Simulation summary

Formula, Symmetry, Case, Functional, Remark, Result
alpha-quartz SiO2, P3221, "C on Si's site next to interstitial K, charge +1, atom: O with 1 C at 1.43 Å, 1 Si at 1.66 Å and 1 K at 2.39 Å, 1.4 Å from the defect", r²SCAN ΔSCF, such values missed their lab check, core-level O 1s binding-energy shift (relative to the perfect crystal) 1.27 eV; initial-state part of the O 1s shift (relative to the perfect crystal) 1.55 eV; final-state (screening) part of the O 1s shift (relative to the perfect crystal) -0.28 eV
"SiClF3 surface species on an MoSi2(112) slab (tetragonal, Si-terminated)", -, -, RPBE//rev-vdW-DF2, the same calculation in rev-vdW-DF2 missed its lab check, "adsorption energy (negative if bound) 0.12 eV; formation energy (against HF(g), SiH4(g), HCl(g) and H2(g)) -4.04 eV"
perovskite phase of BaSnO3, -, "C2/c film in (111) orientation, strained -2% along both in-plane directions, a ≤ b ≤ c in the pseudocubic basis", LDA, not checked against measurements; its symmetry isn't settled, lattice constant a 4.049 Å; lattice constant b 4.049 Å; lattice constant c 4.057 Å; volume per formula unit 66.44 Å³; mean bond angle at the anions that join octahedra 173.8 degrees; largest deviation of a cell angle from 90° 1.4 degrees
Si27C18O45H54 model of porous organosilicate glass (SiCOH) with two methyls for every three silicon atoms, -, "reaction Si-CH3 + H2O → Si-OH + CH4 of one molecule with one Si-CH3 bond, scissile bond of 1.83 Å chosen to give a low-energy transition structure, attacked Si center bearing 3 O and 1 C, departing C bearing 3 H and 1 Si, angled 110°, 110° and 112° from that bond", r²SCAN+rVV10, this method missed its lab check on reaction energies; the glass is a bond-switching model, "reaction energy (from the free gas and the empty glass, with the by-product removed to the gas, negative if favourable) -1.14 eV"
amorphous InGaZnO4 with a low mass density of 5.24 g cm⁻³, -, "In atom (bonded to 5 O and 1 H; to 5 O without the defect; 1.94 Å from the defect) at an O vacancy holding one H (charge +1; as H on metal; the missing O was bonded to 2 In and 1 Zn; nearest metals In at 2.0 Å, In at 2.1 Å, Zn at 2.2 Å, Zn at 3.1 Å and Ga at 3.2 Å)", r²SCAN, "such values missed their lab check, which had only other elements; a learned potential made the glass", quadrupole coupling C_Q of ¹¹⁵In -151 MHz; field-gradient asymmetry η 0.69
"silicon (001) (clean, 2x1 reconstruction)", -, "band of the Si-H stretch of SiH bonded to Ge and two Si (one mode per cell) at the reacting site after the step SiH2Cl2(g) → SiHCl2* + H* (at the two atoms of one dimer (bare Si and bare Ge)), 2.4 nm² per periodic cell", PBEsol, the product may have lower forms, mean length of the stretching bonds 1.507 Å
gaseous SiH3(StBu), -, name: (tert-butanethiolato)silane, ωB97M-V without VV10//ωB97X-D3(BJ), -, dipole moment 1.72 D
gaseous Ta(OH)5, -, -, PBE0-D3(BJ), -, dipole moment 1.32 D; HOMO energy -8.68 eV; calculated HOMO-LUMO gap 7.77 eV; zero-point energy 174.5 kJ/mol; standard entropy at 298 K 407 J/(mol K); harmonic wavenumber of the strongest infrared band 632 cm-1